{"compound": "Ni2PtTe6", "space_group": "No. 148", "method": "PBEsol", "calculated band gap [eV]": 0.00}
{"compound": "KMgAsCl6", "space_group": "P312", "system": "on the lattice of KMgSbCl6", "method": "B3PW91", "calculated band gap [eV]": 4.82}